DFT results

r²SCAN+SOC run on Ca4AsNSe in #107 finished: intrinsic electrical conductivity in the a direction divided by the relaxation time at 600 K = 2e-05 ×10¹⁸ per Ω m s, intrinsic electrical conductivity in the a direction divided by the relaxation time at 900 K = 0.0024 ×10¹⁸ per Ω m s, conductivity-to-relaxation-time ratio (undoped, c direction, 600 K) = 7.6e-06 ×10¹⁸ per Ω m s, conductivity-to-relaxation-time ratio (undoped, c direction, 900 K) = 0.00087 ×10¹⁸ per Ω m s
r2SCAN run on La2O2(CN2) in P-3m1, at 300 K finished: κ_L = 7.2 W m-1 K-1, isotopically pure lattice thermal conductivity = 7.2 W m-1 K-1, phonon thermal conductivity for a grain size of 100 nm = 5.3 W m-1 K-1, thermal diffusivity due to phonons = 3.8 mm²/s, isochoric heat capacity per unit volume = 1.89 MJ/(m³ K), heat-capacity-weighted anharmonic phonon linewidth as a percentage of frequency = 3.7
HSE06+SOC run on rutile TiO2, p-type transport finished: (S²σ/τ)_max at room temperature = 6.6 ×10¹⁰ W/(m K² s), (S²σ/τ)_max at T = 600 K = 17 ×10¹⁰ W/(m K² s), (S²σ/τ)_max at T = 900 K = 31 ×10¹⁰ W/(m K² s)
r2SCAN run on wurtzite-stannite Cu2CdSiSe4 finished: maximum longitudinal piezoelectric stress coefficient = 0.21 C m⁻², maximum longitudinal piezoelectric coefficient d_33* = 2.7 pC/N, maximum shear piezoelectric charge constant = 4.1 pC/N, magnitude of the hydrostatic piezoelectric coefficient d_h = 0.5 pC/N, largest longitudinal piezoelectric voltage constant = 28.1 mV m/N, largest electromechanical coupling k_t² = 0.3 %
r2SCAN run on Ta2MoRh in #225 finished: electron-phonon coupling parameter λ_ep = 0.76, partial λ of the lowest three phonon branches relative to λ_tot = 44 %, T_c = 5.3 K, T_c^aniso = 6.1 K, Tc (McMillan) = 5.6 K, Allen-Dynes superconducting critical temperature = 5.8 K
r2SCAN run on K2YF5 in #62 finished: electronic part of the relative permittivity (ε_el) = 2.11, vibrational part of the static dielectric constant = 4.28, refraction index = 1.45, birefringence = 0.012, below-gap reflectance = 0.034, optical polarizability = 8.20 Å³ per formula unit
r2SCAN run on LuPtP in P-6m2 finished: volume per atom = 18.2 Å³/atom
r²SCAN+U and HSE06 run on ZnMn3O7 in #148 finished: electronic part of the relative permittivity (ε_el) = 5.68, vibrational part of the static dielectric constant = 6.92, refraction index = 2.38, birefringence = 0.752, below-gap reflectance = 0.167, optical polarizability = 17.1 Å³ per formula unit
r²SCAN+U and HSE06 run on Sr2NbMoO6 in #12 finished: wavenumber ν̃ of the most intense IR line = 546 1/cm, I_IR of the strongest band = 2465 km/mol, sum of IR intensities = 13463 km/mol, wavenumber of the highest-lying longitudinal polar phonon = 734 1/cm
r²SCAN+SOC run on CuAu-type In0.5Ga0.5P, electron carriers finished: (S²σ/τ)_max at room temperature = 6.6 ×10¹⁰ W/(m K² s), (S²σ/τ)_max at T = 600 K = 34 ×10¹⁰ W/(m K² s), (S²σ/τ)_max at T = 900 K = 83 ×10¹⁰ W/(m K² s)
r²SCAN+SOC run on Na2U2SiO8F2 in #141, electron carriers (remark: The electrons are so heavy that they may hop rather than move in bands, which the calculation assumes) finished: Seebeck coefficient α for a doping density of 1e+18/cm³ at room temperature = -828 μV K⁻¹, Seebeck coefficient α for a doping density of 1e+19/cm³ at room temperature = -630 μV K⁻¹, Seebeck coefficient α for a doping density of 1e+20/cm³ at room temperature = -431 μV K⁻¹, Seebeck coefficient α for a doping density of 1e+21/cm³ at room temperature = -228 μV K⁻¹
r2SCAN run on IrSiSe in #14, absolute temperature 300 K finished: median MFP of heat-carrying phonons = 160 nm, median v_g of heat-carrying phonons = 2.8 km/s, τ_median of heat-conducting phonons = 55 ps